At the DD-PBE0 on HSE06 geometries level, a B antisite on the N site paired with a N antisite on the B site (B_N–N_B) in hexagonal boron nitride (at the measured lattice, charge -1, spin 1/2, about C1 symmetry, nucleus: B with 3 N at 1.46 to 1.49 Å, 4.88 Å from the atom with the most spin) (remark: this charge is never the stable one) shows an isotropic ¹¹B hyperfine coupling a of 3.27 MHz, an axial ¹¹B hyperfine coupling b (A∥ = a + 2b) of 2.04 MHz, a quadrupole coupling eQVzz/h of ¹¹B of 3.07 MHz and a net spin on the atom (in its Voronoi cell) of 0.029 electrons.
According to DFT-HSE06, As on Ga's site next to B on Ga's site in zinc-blende GaAs (F-43m) (charge +1, spin 1/2, about Cs symmetry, nucleus: B with 4 As at 2.13 to 2.16 Å, part of the defect, 2.13 Å from the atom with the most spin) (remark: in a test radical the isotropic part was over 25% off the all-electron value) has an isotropic ¹¹B hyperfine coupling a of 6.18 MHz and an axial ¹¹B hyperfine coupling b (A∥ = a + 2b) of 1.45 MHz.